DFT results

## α-cristobalite SiO2(101) with 4.9 single silanols per nm², band of the O-H stretch of weakly hydrogen-bonded OH bonded to Si (the higher in wavenumber of 2 such; one mode per cell) at the reacting site before the step O-HfI3* + H2S → O-HfI2(SH)* + HI (earlier: HfI4 binds at O-H and loses I as HI), 1.6 nm² cell
rev-vdW-DF2 results
mean length of the stretching bonds: 0.974 Å

## adsorbate-free Ru(0001), band of the symmetric Ru-C stretch of CH3 bonded to three Ru (one mode per cell) at the reacting site after the step OMe* → O* + CH3* (earlier: OMe is adsorbed alone), lateral cell size 1.0 nm²
r2SCAN+rVV10 results
remark: the product may have lower forms
mean length of the stretching bonds: 2.289 Å
Cartesian force constant between the bond's two atoms (along the bond): 2.1 eV/Å²

## (0001) surface of β-Si3N4 bearing 6.0 NH2 and 6.0 NH per square nanometer, band of the N-H stretch of weakly hydrogen-bonded NH bonded to two Si (one mode per cell) at the reacting site after the step N-H* + Hf(OMe)4 → N-Hf(OMe)3* + MeOH, lateral cell size 1.5 nm²
rev-vdW-DF2 results
remark: the product may have lower forms
mean length of the stretching bonds: 1.025 Å

## hydroxylated m-ZrO2(-111) (4.5 μ-OH per nm²), band of the Zr-O stretch of OH bonded to Zr (one mode per cell) at the reacting site after the step O-HfCl3* + H2O → O-HfCl2(OH)* + HCl (earlier: HfCl4 binds at O-H and loses Cl as HCl), lateral cell size 1.3 nm²
rev-vdW-DF2 results
remark: the product may have lower forms
mean length of the stretching bonds: 2.088 Å

## a-InGaZnO4 surface at a coverage of 6.9 OH/nm², band of the Si-H stretch of SiH2 bonded to N and O (the lower in wavenumber of 2 such; one mode per cell) at the reacting site before the step O-SiH2(NHtBu)* + H2O → O-SiH2(OH)* + tBuNH2 (earlier: SiH2(NHtBu)2 binds at O-H and loses NHtBu as tBuNH2), lateral cell size 1.2 nm²
DFT-PBEsol results
remark: one small patch, and a learned potential made the glass
mean length of the stretching bonds: 1.504 Å

## adsorbate-free Ir(111), band of the Hf-Cl stretch of Cl bonded to Hf and Ir (one mode per cell) at the reacting site after the step HfCl4 → HfCl3* + Cl*, lateral cell size 1.0 nm²
r2SCAN+rVV10 results
remark: the product may have lower forms
mean length of the stretching bonds: 2.408 Å
Cartesian force constant between the bond's two atoms (along the bond): 9.6 eV/Å²

## bare Mo(110), band of the symmetric Mo-B stretch of B bonded to four Mo (one mode per cell) at the reacting site after the step BH3 → BH2* + H*, 1.1 nm² cell
DFT-PBEsol results
remark: the product may have lower forms
mean length of the stretching bonds: 2.330 Å

## hydroxylated monoclinic HfO2(001), with 7.6 bridging OH per nm², band of the antisymmetric Hf-O stretch of O bonded to three Hf (the highest in wavenumber of 3 such; one mode per cell) at the reacting site before the step O-H* + (O)2HfCl2* → (O)3HfCl* + HCl (earlier: HfCl4 binds at O-H and loses Cl as HCl, then the grafted group loses Cl as HCl to another O-H; one surface proton had also moved), 1.1 nm² cell
rev-vdW-DF2 results
mean length of the stretching bonds: 2.002 Å

## dimerized Si(100) slab (2×1 reconstruction, one terminal H per dimer atom), band of the symmetric C-H stretch of CH3 bonded to C (6 modes per cell) at the reacting site after the step Si-H* + Mo(NtBu)2(NMe2)2 → Si-Mo(NtBu)2(NMe2)* + HNMe2, lateral cell size 1.2 nm²
DFT-PBEsol results
remark: the product may have lower forms
mean length of the stretching bonds: 1.103 Å

## hydroxyl-covered (0001) facet of hexagonal-phase La2O3 (10.0 OH/nm²), band of the O-H stretch of OH bonded to three La (one mode per cell) at the reacting site after the step O-H* + O-HfCl3* → (O)2HfCl2* + HCl (earlier: HfCl4 binds at O-H and loses Cl as HCl), lateral cell size 1.2 nm²
r2SCAN+rVV10 results
remark: one of several forms of this termination; the product may have lower forms
mean length of the stretching bonds: 0.962 Å
Cartesian force constant between the bond's two atoms (along the bond): 50.1 eV/Å²

## AlN(10-10), with one NH2 on each top Al and one H on each top N, band of the Hf-N stretch of NH bonded to Al and Hf (mixed with the Hf-N stretch of NH2 bonded to Hf; one mode per cell) at the reacting site before the step N-H* + N-Hf(NH2)3* → (N)2Hf(NH2)2* + NH3 (earlier: HfCl4 binds at N-H and loses Cl as HCl, then NH3 replaces the grafted group's Cl with NH2, releasing HCl (three times)), 0.9 nm² cell
DFT-PBEsol results
remark: another conformer than in r2SCAN+rVV10
mean length of the stretching bonds: 2.038 Å

## amorphous Si2N2O with 1.7 NH2, 3.4 OH and 3.4 NH per nm², band of the antisymmetric Si-N stretch of NH bonded to two Si (mixed with the Si-N stretch of NH2 bonded to Si; 3 modes per cell), 1.2 nm² cell
rev-vdW-DF2 results
remark: one small patch, and a learned potential made the glass
mean length of the stretching bonds: 1.728 Å

## bare β-Ga2O3(010), band of the Hf-O stretch of O bonded to two Ga and Hf (mixed with the Ga-O stretch of O bonded to two Ga and Hf; skeletal bend at Ga bonded to five O; one mode per cell) at the reacting site after the step HfCl4 → HfCl3* + Cl*, 1.4 nm² cell
rev-vdW-DF2 results
remark: other bonds also changed, which the equation doesn't show; the product may have lower forms
mean length of the stretching bonds: 2.024 Å

## adsorbate-free W(110), band of the N-H stretch of NH bonded to C and two W (one mode per cell) at the reacting site after the step aniline → NHPh* + H* (aniline dissociates at a bond to H), lateral cell size 1.1 nm²
r2SCAN+rVV10 results
remark: the product may have lower forms
mean length of the stretching bonds: 1.018 Å
Cartesian force constant between the bond's two atoms (along the bond): 39.4 eV/Å²

## SH/H-terminated Ge(100)-(2×1) (one of each per dimer, all SH on the same side of the dimer row), band of the Ge-S stretch of SH bonded to Ge (one mode per cell) at the reacting site after the step S-H* + MoO2Cl2 → S-MoO2Cl* + HCl, lateral cell size 1.3 nm²
DFT-PBEsol results
remark: the product may have lower forms
mean length of the stretching bonds: 2.235 Å

## pristine (0001) facet of alpha-Al2O3, band of the Al-O stretch of O bonded to three Al and Hf (mixed with the motion of the slab's own bonds; antisymmetric Al-O stretch of O bonded to two Al and Hf; one mode per cell) at the reacting site before the step HfCl3* → HfCl2* + Cl* (earlier: HfCl4 dissociates at its bond to Cl), lateral cell size 1.4 nm²
r2SCAN+rVV10 results
remark: other bonds also changed, which the equation doesn't show
mean length of the stretching bonds: 1.848 Å
Cartesian force constant between the bond's two atoms (along the bond): 7.5 eV/Å²

## bare InP(110), band of the In-N stretch of N bonded to two C and In (mixed with the skeletal bend at N bonded to two C and In; one mode per cell) at the reacting site after the step SiMe3(NMe2) → SiMe3* + NMe2*, 1.5 nm² cell
r2SCAN+rVV10 results
remark: the product may have lower forms
mean length of the stretching bonds: 2.087 Å
Cartesian force constant between the bond's two atoms (along the bond): 10.9 eV/Å²
share of the named motion in the band: 42 %

## bare Al(111), band of the antisymmetric N-C stretch of CH3 bonded to N (mixed with the rock of CH3 bonded to N; the higher in wavenumber of 2 such; one mode per cell) at the reacting site before the step SiMe3* → SiMe2* + Me* (earlier: SiMe3(NMe2) dissociates at its bond to NMe2), 1.1 nm² cell
DFT-PBEsol results
mean length of the stretching bonds: 1.467 Å

## adsorbate-free Rh(111), band of the symmetric Mo-O stretch of O bonded to Mo and Rh (one mode per cell) at the reacting site before the step MoO2Cl* → MoO2* + Cl* (earlier: MoO2Cl2 dissociates at its bond to Cl), lateral cell size 1.0 nm²
DFT-PBEsol results
mean length of the stretching bonds: 1.765 Å